| Crystal | Space group | Case | Functional | Remark | Calculated minimum direct band gap [eV] |
|---|---|---|---|---|---|
| Cu2AlBS4(100) surface | I-4 | 5.1 Å film | HSE06 | doubtful: the cells may differ in a second way, such as a distortion that only some of them made, so their differences needn't come from the stated change | 2.701 |
| AuInTe2(001) surface | I-42m | 13.8 Å film | PBEsol | - | 1.474 |
| La2Ni2O5(101) surface | P4_2/m | 8.3 Å film | PBEsol+U | - | 1.295 |
| CsRbPb2Bi2(010) surface | Imm2 | 14.0 Å film | HSE06 | - | 0.977 |
| Cd5STe4 | Cm | - | HSE06 | - | 1.388 |
| HfP2O6F2 | P-3m1 | sheet, 2 layers | HSE06+D3 | - | 6.784 |
| Pb3SnSe4(010) surface | C2/m | 10.7 Å film | HISS+SOC | doubtful: the gap is so narrow that the bands may be crossed or inverted | 0.047 |
| RuSeTe | P213 | (001) surface, 6.2 Å film | LAK | - | 1.006 |